Computed values

r2SCAN+rVV10 run on BaCuSb in P-6m2 finished: interband threshold energy Eib = 1.36 eV, fraction of incident sunlight absorbed by an opaque specimen = 59 %, VLT (10 nm film) = 32 %, width of the hyperbolic frequency range = 0.00 eV, mean imaginary part of the interband dielectric function from 800 to 2500 nm = 0.55
r²SCAN run on monoclinic CoAuSe2 in P2_1/m finished: interband threshold energy Eib = 1.05 eV, fraction of incident sunlight absorbed by an opaque specimen = 57 %, VLT (10 nm film) = 26 %, width of the hyperbolic frequency range = 0.00 eV, mean imaginary part of the interband dielectric function from 800 to 2500 nm = 3.6
r2SCAN+rVV10 run on monoclinic TiSnS4 in C2/m finished: interband threshold energy Eib = 0.98 eV, fraction of incident sunlight absorbed by an opaque specimen = 66 %, VLT (10 nm film) = 44 %, width of the hyperbolic frequency range = 0.00 eV, mean imaginary part of the interband dielectric function from 800 to 2500 nm = 3.7
r²SCAN run on tetragonal Ba2BiCuO6 in I4/mmm finished: interband threshold energy Eib = 0.39 eV, fraction of incident sunlight absorbed by an opaque specimen = 62 %, VLT (10 nm film) = 61 %, width of the hyperbolic frequency range = 0.00 eV, mean imaginary part of the interband dielectric function from 800 to 2500 nm = 14
r2SCAN+rVV10 run on monoclinic Ba2InPbP in P2_1/m finished: interband threshold energy Eib = 0.53 eV, fraction of incident sunlight absorbed by an opaque specimen = 59 %, VLT (10 nm film) = 38 %, width of the hyperbolic frequency range = 0.00 eV, mean imaginary part of the interband dielectric function from 800 to 2500 nm = 12
r²SCAN run on orthorhombic Li2BaSi in Pmmn finished: interband threshold energy Eib = 0.58 eV, fraction of incident sunlight absorbed by an opaque specimen = 58 %, VLT (10 nm film) = 29 %, width of the hyperbolic frequency range = 0.00 eV, mean imaginary part of the interband dielectric function from 800 to 2500 nm = 5.5
r2SCAN+rVV10 run on CaLaTe2 in P63/mmc finished: interband threshold energy Eib = 0.59 eV, fraction of incident sunlight absorbed by an opaque specimen = 70 %, VLT (10 nm film) = 69 %, width of the hyperbolic frequency range = 0.00 eV, mean imaginary part of the interband dielectric function from 800 to 2500 nm = 8.4
r²SCAN run on monoclinic IrGeAs in P2_1/c finished: interband threshold energy Eib = 0.64 eV, fraction of incident sunlight absorbed by an opaque specimen = 56 %, VLT (10 nm film) = 28 %, width of the hyperbolic frequency range = 0.00 eV, mean imaginary part of the interband dielectric function from 800 to 2500 nm = 6.8
r²SCAN run on PbPdO2 in Imma finished: interband threshold energy Eib = 1.16 eV, fraction of incident sunlight absorbed by an opaque specimen = 69 %, VLT (10 nm film) = 49 %, width of the hyperbolic frequency range = 0.00 eV, mean imaginary part of the interband dielectric function from 800 to 2500 nm = 0.72
r2SCAN+rVV10 run on hexagonal CaAgSb in P6_3/mmc finished: interband threshold energy Eib = 0.83 eV, fraction of incident sunlight absorbed by an opaque specimen = 54 %, VLT (10 nm film) = 16 %, width of the hyperbolic frequency range = 0.00 eV, mean imaginary part of the interband dielectric function from 800 to 2500 nm = 1.8
r²SCAN run on orthorhombic YPS in Pnma finished: interband threshold energy Eib = 0.54 eV, fraction of incident sunlight absorbed by an opaque specimen = 66 %, VLT (10 nm film) = 46 %, width of the hyperbolic frequency range = 0.00 eV, mean imaginary part of the interband dielectric function from 800 to 2500 nm = 2.8
r2SCAN+rVV10 run on monoclinic SbTeSe in C2/m finished: interband threshold energy Eib = 0.34 eV, fraction of incident sunlight absorbed by an opaque specimen = 50 %, VLT (10 nm film) = 14 %, width of the hyperbolic frequency range = 0.00 eV, mean imaginary part of the interband dielectric function from 800 to 2500 nm = 12
r²SCAN run on AgNbSe2 in P63/mmc finished: interband threshold energy Eib = 0.58 eV, fraction of incident sunlight absorbed by an opaque specimen = 63 %, VLT (10 nm film) = 52 %, width of the hyperbolic frequency range = 0.00 eV, mean imaginary part of the interband dielectric function from 800 to 2500 nm = 9.3
r2SCAN+U run on cubic KSrFeCmO6 in F-43m finished: interband threshold energy Eib = 0.68 eV, plasmonic figure of merit −ε′/ε″ at 633 nm = 0.19, fraction of incident sunlight absorbed by an opaque specimen = 61 %, VLT (10 nm film) = 55 %, mean imaginary part of the interband dielectric function from 800 to 2500 nm = 11
r²SCAN run on tetragonal LiFeAs (lithium iron arsenide) in P4/nmm finished: interband threshold energy Eib = 0.30 eV, fraction of incident sunlight absorbed by an opaque specimen = 57 %, VLT (10 nm film) = 29 %, mean imaginary part of the interband dielectric function from 800 to 2500 nm = 8.4
r2SCAN+rVV10 run on monoclinic Sr4PdBi2Sb2 in C2/m finished: interband threshold energy Eib = 0.35 eV, fraction of incident sunlight absorbed by an opaque specimen = 52 %, VLT (10 nm film) = 29 %, width of the hyperbolic frequency range = 0.00 eV, mean imaginary part of the interband dielectric function from 800 to 2500 nm = 14
r²SCAN run on orthorhombic Sr3Pd2O5 in Immm finished: interband threshold energy Eib = 1.58 eV, fraction of incident sunlight absorbed by an opaque specimen = 78 %, VLT (10 nm film) = 62 %, width of the hyperbolic frequency range = 0.19 eV, mean imaginary part of the interband dielectric function from 800 to 2500 nm = 0.19
r²SCAN run on monoclinic HgCd5O6 in C2/m finished: interband threshold energy Eib = 1.52 eV, fraction of incident sunlight absorbed by an opaque specimen = 79 %, VLT (10 nm film) = 69 %, width of the hyperbolic frequency range = 0.00 eV, mean imaginary part of the interband dielectric function from 800 to 2500 nm = 0.19
r2SCAN+rVV10 run on La4Sb2N2S in C2/m finished: interband threshold energy Eib = 0.49 eV, fraction of incident sunlight absorbed by an opaque specimen = 69 %, VLT (10 nm film) = 50 %, width of the hyperbolic frequency range = 0.00 eV, mean imaginary part of the interband dielectric function from 800 to 2500 nm = 2.1
r²SCAN run on trigonal La2Zn2InGa in P3m1 finished: interband threshold energy Eib = 0.36 eV, fraction of incident sunlight absorbed by an opaque specimen = 42 %, VLT (10 nm film) = 21 %, width of the hyperbolic frequency range = 0.00 eV, mean imaginary part of the interband dielectric function from 800 to 2500 nm = 35
r2SCAN+rVV10 run on NaSnSb in P63mc finished: interband threshold energy Eib = 1.29 eV, fraction of incident sunlight absorbed by an opaque specimen = 58 %, VLT (10 nm film) = 22 %, width of the hyperbolic frequency range = 0.00 eV, mean imaginary part of the interband dielectric function from 800 to 2500 nm = 0.75